{"compound": "GeSi₃ (010) surface", "space_group": "P2₁/m", "system": "7.8 Å film with H-terminated surfaces", "method": "RPBE", "valence band maximum below the vacuum level [eV]": 4.82}
{"compound": "Sc3In2N5", "space_group": "C2/m", "system": "(100) surface, 14.0 Å film", "method": "GGA-PBEsol", "valence band maximum below the vacuum level [eV]": 3.84}
{"compound": "InBi", "space_group": "F-43m", "system": "(110) surface, 9.5 Å film", "method": "GGA-PBEsol", "valence band maximum below the vacuum level [eV]": 4.17}
{"compound": "Al₆As₅P (010) surface", "space_group": "Cm", "system": "slab thickness = 18.1 Å", "method": "GGA-PBE", "valence band maximum below the vacuum level [eV]": 5.36}
{"compound": "delafossite AlAgO₂ (11-20) surface", "space_group": "R-3m", "system": "slab thickness = 7.2 Å", "method": "DFT-LDA", "valence band maximum below the vacuum level [eV]": 5.49}
{"compound": "CdMgCl₄", "system": "point defect v(Cd)× in a sheet, cell size N_atoms = 24", "method": "HSE03", "valence band maximum below the vacuum level [eV]": 8.29}
{"compound": "AlGa₂AsSb₂ (11-20) surface", "space_group": "P3m1", "system": "slab thickness = 8.6 Å", "method": "vdW-DF-cx", "valence band maximum below the vacuum level [eV]": 4.87}
{"compound": "BiTaO4", "space_group": "I41/amd", "system": "(110) surface, 10.5 Å film", "method": "GGA-PBE", "valence band maximum below the vacuum level [eV]": 7.35}
{"compound": "SnSrS₂ (010) surface", "space_group": "P2₁/c", "system": "slab thickness = 17.5 Å", "method": "rSCAN", "valence band maximum below the vacuum level [eV]": 4.09}
{"compound": "zinc blende SiGe (110) surface", "system": "9.8 Å film with H-terminated surfaces", "method": "GGA-PBE", "valence band maximum below the vacuum level [eV]": 4.54}
{"compound": "MgCdI4", "system": "sheet", "method": "GGA-PBEsol", "valence band maximum below the vacuum level [eV]": 6.28}
{"compound": "PbO", "space_group": "Pmn2₁", "system": "2D form, 2L", "method": "GGA-PBE", "valence band maximum below the vacuum level [eV]": 4.58}
{"compound": "SnBaS₂ (010) surface", "space_group": "P2₁/c", "system": "slab thickness = 18.7 Å", "method": "HSE06@PBE", "valence band maximum below the vacuum level [eV]": 4.30}
{"compound": "Zn₃Cd₂S₄Se (11-20) surface", "space_group": "R3m", "system": "slab thickness = 7.9 Å", "method": "HSE", "valence band maximum below the vacuum level [eV]": 6.60}
{"compound": "GeO2", "system": "(001) film, about 9 Å thick", "method": "GGA-PBE", "valence band maximum below the vacuum level [eV]": 8.07}
{"compound": "Hg₂MgSTe₂ (11-20) surface", "space_group": "P3m1", "system": "slab thickness = 8.9 Å", "method": "HSE", "valence band maximum below the vacuum level [eV]": 5.90}